{"formula": "metathesis reaction TiBr₄ + SiH(CH₃)₃ → TiHBr₃ + SiBr(CH₃)₃ in the gas phase", "xc": "ωB97M-V//ωB97X-D3(BJ)", "remark": "not checked against measurements", "activation enthalpy at 298 K (from separated reactants, singlet path) [kJ/mol]": 89.9}
{"formula": "gas-phase protolysis MoH2Cp2 + HCOOH → MoH2(HCOO)Cp + CpH", "xc": "PBE0-D3(BJ)//ωB97X-D3(BJ)", "remark": "the same calculation in ωB97M-V missed its lab check on activation energies", "activation enthalpy at 298 K (from separated reactants, triplet path) [kJ/mol]": 182.9}
{"formula": "gas-phase reaction Si(CH3)2(N(CH3)2)2 + Si(NH2)(OSiH3)3 → Si(CH3)2(N(CH3)2)(NHSi(OSiH3)3) + HN(CH3)2", "case": "second reactant: a molecular model of an amino group on oxide; surface modeled: silicon oxynitride", "xc": "PW6B95-D3(BJ)//ωB97X-D3(BJ)", "remark": "not checked against measurements", "activation enthalpy at 298 K (from separated reactants, singlet path) [kJ/mol]": 100.3}
{"formula": "AlF₃ + HI → AlF₂I + HF (gas-phase protonolysis)", "xc": "r2SCAN-D4//ωB97X-D3(BJ)", "remark": "the same calculation in ωB97M-V missed its lab check on activation energies; the saddle lies below the separated products", "activation enthalpy at 298 K (from separated reactants, singlet path) [kJ/mol]": -24.3}
{"formula": "gas-phase reaction CH3CH(CH3)NCCH2 → CH3CHCH2 + CH2CNH", "xc": "r2SCAN+rVV10//ωB97M-V", "remark": "the same calculation in ωB97M-V missed its lab check on main-group barriers", "activation enthalpy at 298 K (one step) [kJ/mol]": 236.1}
{"formula": "the gas-phase reaction GeI4 + HF → GeFI3 + HI", "xc": "CCSD(T)//PBE0-D3(BJ)", "remark": "not checked against measurements; the barrier from the reactants' complex may be much higher", "activation enthalpy at 298 K (one step, from separated reactants) [kJ/mol]": 137.0}
{"formula": "gas-phase reaction Ru(dmpd)2 + NH3 → Ru(dmpd)(NH2) + Hdmpd", "case": "dmpd: 2,4-dimethylpentadienyl", "xc": "PBE0-D3(BJ)", "remark": "not checked against measurements; the saddle lies below the separated products; the barrier from the reactants' complex may be much higher", "activation enthalpy at 298 K (one step, from separated reactants) [kJ/mol]": 62.5, "activation entropy at 298 K and 1 bar (one step, from separated reactants) [J/(mol K)]": -156}
{"formula": "gas-phase reaction B(OMe)3 + HF → BF(OMe)2 + MeOH", "xc": "ωB97M-V//PBE0-D3(BJ)", "remark": "not checked against measurements; the barrier from the reactants' complex may be much higher", "activation enthalpy at 298 K (one step, from separated reactants) [kJ/mol]": 66.2, "Gibbs energy of activation at 298 K and 1 bar (one step, from separated reactants) [kJ/mol]": 107, "Gibbs energy of activation at 500 K and 1 bar (one step, from separated reactants) [kJ/mol]": 135, "Gibbs energy of activation at 700 K and 1 bar (one step, from separated reactants) [kJ/mol]": 163}
{"formula": "the gas-phase reaction Al(CH3CH(CH2)CH3)Br2 → AlHBr2 + CH3C(CH2)CH3", "xc": "rev-vdW-DF2//PBE0-D3(BJ)", "remark": "the same calculation in ωB97M-V missed its lab check on main-group barriers; the saddle lies below the separated products", "activation enthalpy at 298 K (one step) [kJ/mol]": 98.1}
{"formula": "gas-phase oxidative insertion of Rh(cod)(acac) into Si₂H₆ to form Rh(SiH₃)₂(cod)(acac)", "case": "acac: acetylacetonate, cod: 1,5-cyclooctadiene", "xc": "PW6B95-D3(BJ)//ωB97X-D3(BJ)", "remark": "the same calculation in ωB97M-V missed its lab check on activation energies", "activation enthalpy at 298 K (from separated reactants, singlet path) [kJ/mol]": 35.5}
{"formula": "gas-phase reaction SiH2Br2 → SiHBr + HBr", "xc": "ωB97M(2)//ωB97M-V", "remark": "not checked against measurements", "activation enthalpy at 298 K (one step) [kJ/mol]": 277.3}
{"formula": "gas-phase reaction Ge(NMe2)4 + H2S → Ge(NMe2)3(SH) + HNMe2", "xc": "r2SCAN-D4//PBE0-D3(BJ)", "remark": "not checked against measurements; the barrier from the reactants' complex may be much higher", "activation enthalpy at 298 K (one step, from separated reactants) [kJ/mol]": 47.8}
{"formula": "gas-phase reaction SiMe(NMe2)3 → SiHMe(NMe2)2 + MeN=CH2", "xc": "r2SCAN-D4//PBE0-D3(BJ)", "remark": "not checked against measurements", "activation enthalpy at 298 K (one step) [kJ/mol]": 312.9}
{"formula": "gas-phase reaction P(OEt)3 → PH(OEt)2 + MeCHO", "xc": "ωB97M-V//PBE0-D3(BJ)", "remark": "not checked against measurements", "activation enthalpy at 298 K (one step) [kJ/mol]": 259.9, "Gibbs energy of activation at 298 K and 1 bar (one step) [kJ/mol]": 265, "Gibbs energy of activation at 500 K and 1 bar (one step) [kJ/mol]": 266, "Gibbs energy of activation at 700 K and 1 bar (one step) [kJ/mol]": 268}
{"formula": "gas-phase reaction Cr(iPr-amd)3 + H2O → Cr(OH)(iPr-amd)2 + HiPr-amd", "case": "iPr-amd: N,N'-diisopropylacetamidinato", "xc": "r2SCAN-D4//PBE0-D3(BJ)", "remark": "not checked against measurements; the saddle lies below the separated products; the barrier from the reactants' complex may be much higher", "activation enthalpy at 298 K (one step, from separated reactants) [kJ/mol]": 52.6}
{"formula": "gas-phase reaction GaMe2(NHtBu) → GaMe2(NH2) + Me2C=CH2", "xc": "r2SCAN-D4//PBE0-D3(BJ)", "remark": "not checked against measurements", "activation enthalpy at 298 K (one step) [kJ/mol]": 278.3}
{"formula": "gas-phase reaction Si(CH3)2(N(CH3)2)2 + Si(OCH3)(OSiH3)3 → Si(CH3)2(OCH3)(N(CH3)2) + Si(OSiH3)3(N(CH3)2)", "case": "second reactant: a molecular model of a methoxy group; surface modeled: silica", "xc": "PBE0-D3(BJ)//ωB97X-D3(BJ)", "remark": "not checked against measurements; part of the path wasn't followed, so the barrier may be higher", "activation enthalpy at 298 K (from separated reactants, singlet path) [kJ/mol]": 70.3}
{"formula": "gas-phase reaction TiEt(NMe2)3 → TiH(NMe2)3 + C2H4", "xc": "ωB97M(2)//PBE0-D3(BJ)", "remark": "not checked against measurements", "activation enthalpy at 298 K (one step) [kJ/mol]": 156.5}
{"formula": "gas-phase reaction SiH2(NHtBu)2 → Si(NHtBu)2 + H2", "xc": "CCSD(T)//PBE0-D3(BJ)", "remark": "the same calculation in ωB97M-V missed its lab check", "activation enthalpy at 298 K (one step) [kJ/mol]": 293.9}
{"formula": "gas-phase reaction TiCp2Cl2 + HF → TiCpFCl2 + CpH", "xc": "PBE0-D3(BJ)", "remark": "not checked against measurements; the barrier from the reactants' complex may be much higher", "activation enthalpy at 298 K (one step, from separated reactants) [kJ/mol]": 120.7, "activation entropy at 298 K and 1 bar (one step, from separated reactants) [J/(mol K)]": -139}
{"formula": "gas-phase reaction SeH(OH) → Se + H2O", "xc": "ωB97M-V//PBE0-D3(BJ)", "remark": "not checked against measurements; the products need a change of spin", "activation enthalpy at 298 K (one step) [kJ/mol]": 177.5, "Gibbs energy of activation at 298 K and 1 bar (one step) [kJ/mol]": 178, "Gibbs energy of activation at 500 K and 1 bar (one step) [kJ/mol]": 179, "Gibbs energy of activation at 700 K and 1 bar (one step) [kJ/mol]": 180}
{"formula": "gas-phase reaction Ir(EtCp)(cod) + NH3 → Ir(NH2)(cod) + EtCpH", "case": "cod: 1,5-cyclooctadiene", "xc": "r2SCAN-D4//ωB97M-V", "remark": "not checked against measurements; the saddle lies below the separated products; the barrier from the reactants' complex may be much higher", "activation enthalpy at 298 K (one step, from separated reactants) [kJ/mol]": 107.0}
{"formula": "gas-phase reaction Y(OMe)3 + NH3 → Y(NH2)(OMe)2 + MeOH", "xc": "CCSD(T)//ωB97M-V", "remark": "not checked against measurements; the saddle lies below the separated products; the reactants first form a complex; the barrier from the reactants' complex may be much higher", "activation enthalpy at 298 K (one step, from separated reactants) [kJ/mol]": -30.1}
{"formula": "gas-phase reaction TaCl4(NMe2) → TaHCl4 + MeN=CH2", "xc": "r2SCAN-D4//PBE0-D3(BJ)", "remark": "not checked against measurements; the saddle lies below the separated products", "activation enthalpy at 298 K (one step) [kJ/mol]": 180.1}
{"formula": "gas-phase reaction AlH2(tBu) → AlH3 + Me2C=CH2", "xc": "r2SCAN-D4//PBE0-D3(BJ)", "remark": "the same calculation in ωB97M-V missed its lab check", "activation enthalpy at 298 K (one step) [kJ/mol]": 95.0}
{"formula": "gas-phase abstraction reaction of BBr₃ with CH₃ to give BBr₂ and CH₃Br", "xc": "PW6B95-D3(BJ)//ωB97X-D3(BJ)", "remark": "the same calculation in ωB97M-V missed its lab check on activation energies; the saddle lies below the separated products", "activation enthalpy at 298 K (from separated reactants, doublet path) [kJ/mol]": 98.0}
{"formula": "gas-phase reaction B(NEtMe)3 → B(NHMe)(NEtMe)2 + C2H4", "xc": "PBE0-D3(BJ)", "remark": "not checked against measurements", "activation enthalpy at 298 K (one step) [kJ/mol]": 286.9, "activation entropy at 298 K and 1 bar (one step) [J/(mol K)]": 6}
{"formula": "gas-phase reaction Al(N(CH3)2)Cl2 → AlHCl2 + CH3NCH2", "xc": "optB88-vdW//PBE0-D3(BJ)", "remark": "the same calculation in ωB97M-V missed its lab check on main-group barriers; the saddle lies below the separated products", "activation enthalpy at 298 K (one step) [kJ/mol]": 144.2}
{"formula": "the gas-phase reaction SiH3(hmds) → SiH2 + SiMe3(NHSiMe3)", "case": "hmds: bis(trimethylsilyl)amido", "xc": "ωB97M(2)//PBE0-D3(BJ)", "remark": "not checked against measurements", "activation enthalpy at 298 K (one step) [kJ/mol]": 297.3}
{"formula": "gas-phase reaction HfCp2Cl2 + SiH(OSiH3)3 → Hf(Si(OSiH3)3)Cp2Cl + HCl", "case": "second reactant: a molecular model of a hydride; surface modeled: silica", "xc": "ωB97M-V//ωB97X-D3(BJ)", "remark": "not checked against measurements", "activation enthalpy at 298 K (from separated reactants, singlet path) [kJ/mol]": 197.5}
{"formula": "gas-phase reaction GeMe3Et → GeHMe3 + C2H4", "xc": "ωB97M-V//PBE0-D3(BJ)", "remark": "not checked against measurements", "activation enthalpy at 298 K (one step) [kJ/mol]": 395.4, "Gibbs energy of activation at 298 K and 1 bar (one step) [kJ/mol]": 397, "Gibbs energy of activation at 500 K and 1 bar (one step) [kJ/mol]": 399, "Gibbs energy of activation at 700 K and 1 bar (one step) [kJ/mol]": 399}
{"formula": "gas-phase reaction SnCl3(OEt) → SnHCl3 + MeCHO", "xc": "PBE0-D3(BJ)", "remark": "not checked against measurements", "activation enthalpy at 298 K (one step) [kJ/mol]": 196.5, "activation entropy at 298 K and 1 bar (one step) [J/(mol K)]": -4}